LAK gives Y2Re2CSi2 [C2/m] (under an applied pressure of 12 GPa) a computed VBM–CBM gap of 0.00 eV. LDA predicts that UAu2Ge2 [I4/mmm] (remark: not the ground state) has a total magnetic moment per atom of 0.53 μ_B/atom. rMGGAC gives CdBiI [P2_1/m] an electron effective mass m* of 0.41 m0. PBEsol predicts that UWN4 [P4/mmm] has a lowest Γ-point phonon frequency excluding acoustic modes (imaginary reported as negative) of -476.6 cm^-1.